Simulation summary

thermal ALD of TiSi2 on Si-terminated C49-TiSi2(021) (axes a < c < b) from Ti(CH3)2Cp2, then SiH2Cl2, doses: 10 Pa for 2 s then 100 Pa for 10 s, with 5 s purges by a mean-field microkinetic model on rev-vdW-DF2 (worse than guessing on published processes) (remark: this model missed its lab check; the model has no sink for the precursor's carbon, so any that stays limits growth; some by-products' volatility is assumed; no growth of TiSi2, with solid C favoured; that may be false, as this functional puts deposition too far uphill) → net growth per cycle (GPC) of Si at 100 °C 0.00 atoms/nm², net growth per cycle (GPC) of Ti at 100 °C 0.00 atoms/nm², net growth per cycle (GPC) of Si at 200 °C 0.00 atoms/nm², net growth per cycle (GPC) of Ti at 200 °C 0.00 atoms/nm², net growth per cycle (GPC) of Si at 400 °C 0.00 atoms/nm², net growth per cycle (GPC) of Ti at 400 °C 0.00 atoms/nm²
thermal ALD of Ti5Si3 on Si/Ti-terminated Ti5Si3(0001) from Ti(CH3)2Cp2, then SiH2I2, doses: 10 Pa for 2 s then 100 Pa for 10 s, with 5 s purges by a mean-field microkinetic model on rev-vdW-DF2 (worse than guessing on published processes) (remark: this model missed its lab check; the model has no sink for the precursor's carbon, so any that stays limits growth; no growth of Ti5Si3; that may be false, as this functional puts deposition too far uphill) → net growth per cycle (GPC) of Si at 100 °C 0.00 atoms/nm², net growth per cycle (GPC) of Ti at 100 °C 0.00 atoms/nm², net growth per cycle (GPC) of Si at 200 °C 0.00 atoms/nm², net growth per cycle (GPC) of Ti at 200 °C 0.00 atoms/nm²